Simulation summary

Q: What does transition-state theory on r2SCAN+rVV10 give for the reaction [C4H10O3Si]H* + HfCp(NMe2)3 → [C4H10O3Si]Hf(C5H5)(NMe2)2* + HNMe2 (HfCp(NMe2)3 = (cyclopentadienyl)tris(dimethylamido)hafnium) at a full inhibitor layer of butyltrihydroxysilane (bound by Si(nBu)(OH)3 + NH2* → SiC4H11O3* + NH3; 3.4 per nm²) on amorphous Si₃N₄ with surface densities of 4.3 NH₂ and 4.3 NH per nm² (1.16 nm² slab cell, gas phase at 10 Pa) (remark: not checked against measurements; an unconfirmed saddle; its edge-sharing tetrahedra may be unusually reactive; one patch of a glass that a learned potential made; the separated products may be too high; the slab has a lower form; with estimated vibrations)?
A: The log10(r_net / s⁻¹) per site at 150 °C, competing reactions neglected is -6.1, the log10(r_net / s⁻¹) per site at 250 °C, competing reactions neglected is -6.1 and the log10(r_net / s⁻¹) per site at 350 °C, competing reactions neglected is -6.1.

Task: estimate the r2SCAN+rVV10 result for tetragonal HfO₂:Ti (P42/nmc, Ti at 12.5% of cations) (zero stress, one Hf₂₈Ti₄O₆₄ special quasirandom structure (SQS)) (remark: the tetragonal cell is distorted, and is tetragonal only on average).
Answer: effective CN of Ti 4.7, average bond length of Ti 1.909 Å, effective CN of Hf 6.5, average bond length of Hf 2.123 Å, effective CN of O 3.1 and average bond length of O 2.091 Å

Q: What does PBE0-D3(BJ)//ωB97X-D3(BJ) give for the gas-phase dissociative electron attachment e⁻ + SiCl(NMe2)3 → SiCl(NMe2)2 + NMe2⁻ (remark: not checked against measurements)?
A: The thermodynamic threshold (T = 0 K) is 3.58 eV.

Q: What does RPBE at r2SCAN's lattice give for an Al–N defect pair (Al_Ga–Nᵢ) in hexagonal GaN (charge -1, C1 symmetry, local vibrational mode: the 2nd highest of 8)?
A: The harmonic vibrational frequency is 790 cm-1.

Task: estimate the r²SCAN result for an O atom (bonded to 3 In and 1 Zn at 1.95 to 2.16 Å) in amorphous In-Zn oxide (In:Zn = 1:1) (defect-free, quenched sample 3) (remark: such values missed their lab check; a learned potential made the glass; the sign means little, as η is near 1).
Answer: ¹⁷O quadrupolar coupling constant C_Q 1.57 MHz and quadrupolar asymmetry parameter η_Q 0.92

Task: estimate the scalar-relativistic Hartree-Fock result for a single gas-phase pair of neutral Ne and Os atoms (lowest electronic state found, unrestricted calculation) (remark: unlike r2SCAN's).
Answer: net number of unpaired spins at a separation of 1.5 Å 4 and net number of unpaired spins at a separation of 1.6 Å 4

Q: What does PBE0-D3(BJ)/SMD//B3LYP-D4 give for Ga-O bond breaking by acid hydrolysis (H₃O⁺, aqueous) in the GaF₂(H₂O)-OGa(OH)₂(H₂O) cluster model of Ga₂O₃ (hydrolysis in 1 M etchant with 3 extra explicit solvent waters) (remark: this method missed its lab check; the metal has fewer neighbors than in many solids, so may react far more easily than its film; the metal may hold too few waters; ωB97M-V's barriers on metals are below measured ones; forms with a further bridge, which can be much lower, were left out)?
A: The largest free energy barrier at 25 °C measured from the reactants or any preceding minimum is 32.0 kJ mol⁻¹ and the log10 of the pseudo-first-order Eyring rate constant per bond in s⁻¹ at 25 °C and 1 mol/L etchant is 7.2.

Task: estimate the RPBE on r2SCAN geometries result for a substitutional Zn impurity at the C site (Zn_C) in cubic TiC (Fm3̄m) (remark: not checked against measurements).
Answer: solution energy of Zn relative to bulk Zn and diamond 3.30 eV

Task: estimate the r2SCAN+rVV10 result for the tetragonal P42/nmc phase of ZrO₂ with 6.25% Si on cation sites, the dopants filling neighbouring cation planes one after another, planes normal to the polar phase's b axis (fully relaxed Zr₃₀Si₂O₆₄ supercell) (remark: not checked against measurements).
Answer: ⟨ε_∞⟩ 5.02

Task: estimate the RPBE on r2SCAN+rVV10 geometries result for one Na atom on free-standing monolayer 1H-MoSe2 with O in place of one Se of the upper face (remark: not checked against measurements).
Answer: crossing barrier from the upper face to the lower face, with the landed adatom as initial state 5.35 eV and energy barrier for penetration through the sheet from below, measured from the landing site 4.92 eV

Q: What does LC-ωPBE-D3(BJ)/SMD//B3LYP-D4 give for the aqueous cleavage of the Hf-O bond of Hf(OH)3-OTi(OH)3 (a cluster model of doped or mixed HfO2) by F⁻ (explicit solvation by 3 further H2O, 1 mol dm⁻³ etchant, mechanism in which the metal first coordinates the new ligand) (remark: this method missed its lab check; the metal has fewer neighbors than in many solids, so may react far more easily than its film; the metal may hold too few waters; ωB97M-V's barriers on metals are below measured ones; forms with a further bridge, which can be much lower, were left out)?
A: The largest free energy barrier at 25 °C measured from the reactants or any preceding minimum is 61.1 kJ mol⁻¹ and the log10 of the pseudo-first-order Eyring rate constant per bond in s⁻¹ at 25 °C and 1 mol/L etchant is 2.1.

Q: What does RPBE give for atomic O adsorbed on Cu(100), with half a layer of Cl in fourfold hollows (c(2×2)) (coverage 0.99 per nm²)?
A: The shortest bond from adsorbate O to surface Cu is 1.98 Å.

Q: What does transition-state theory with Eckart tunneling on r2SCAN-D4//ωB97X-D3(BJ) give for the ScBr₂ + SiH₃Br abstraction channel of the gas-phase ScBr₃ + SiH₃ reaction (remark: not checked against measurements; in ωB97M-V at 300 °C it's limited by the products' separation, so only an upper bound; overstated, as the saddle lies below the reactants)?
A: The log₁₀ of the rate coefficient in cm³ molecule⁻¹ s⁻¹ at 100 °C in the high-pressure limit is -20.2, the log₁₀ of the rate coefficient in cm³ molecule⁻¹ s⁻¹ at 200 °C in the high-pressure limit is -18.0, the log₁₀ of the rate coefficient in cm³ molecule⁻¹ s⁻¹ at 300 °C in the high-pressure limit is -16.5 and the log₁₀ of the rate coefficient in cm³ molecule⁻¹ s⁻¹ at 400 °C in the high-pressure limit is -15.4.

Task: estimate the r2SCAN+rVV10 result for AsH3 adsorbed on bare C54-TiSi2(001) (coverage 0.64 per nm², intact) (remark: the thin slab distorts; the surface is metastable, as it has a lower form; at best metastable, as a reacted form is lower in r2SCAN+rVV10).
Answer: total Bader charge summed over the adsorbate atoms, net of nuclear charge -0.03 e and ΔWF on adsorption -0.26 eV

Task: estimate the r²SCAN result for a Ga atom (neighbours O at 1.84, 1.87 and 1.88 Å; nearest metal Zn at 2.80 Å; 2.07 Å from the defect) with the most spin in its sphere at an O vacancy (charge +1; the missing O was bonded to 2 Ga and 1 Zn; nearest metals Zn at 1.9 Å, Ga at 2.1 Å, Ga at 2.3 Å, Ga at 3.5 Å and Zn at 3.8 Å) in non-crystalline Ga-Zn oxide of metal composition Ga:Zn = 2:1 (remark: not checked against measurements; a learned potential made the glass; this method's Ga and In couplings were 30 to 70% too small in two measured radicals; the isotropic part lacks core polarization; this form is never the stable one in HSE06).
Answer: Ga-69 isotropic HFCC 1483 MHz, ⁶⁹Ga principal hyperfine coupling (smallest in magnitude) 1415 MHz, intermediate-magnitude principal value of the ⁶⁹Ga hyperfine tensor 1416 MHz and largest-magnitude principal value of the ⁶⁹Ga hyperfine tensor 1618 MHz

Q: What does transition-state theory on optB88-vdW//r2SCAN+rVV10 give for the reaction Ru(EtCp)2 → C14H17Ru* + H* (by C-H scission; Ru(EtCp)2 = bis(ethylcyclopentadienyl)ruthenium) at a full inhibitor layer of diethyl sulfide (bound by Et2S → C2H5S* + C2H5*; 2.5 per nm²) on clean (0001) surface of ruthenium (1.57 nm² slab cell, gas phase at 10 Pa) (remark: not checked against measurements; an unconfirmed saddle; assumes that the H is carried off; the inhibitors move aside, over an unknown barrier; with estimated vibrations)?
A: The log10(r_net / s⁻¹) per site at 150 °C, competing reactions neglected is -4.2, the log10(r_net / s⁻¹) per site at 250 °C, competing reactions neglected is -3.8 and the log10(r_net / s⁻¹) per site at 350 °C, competing reactions neglected is -3.4.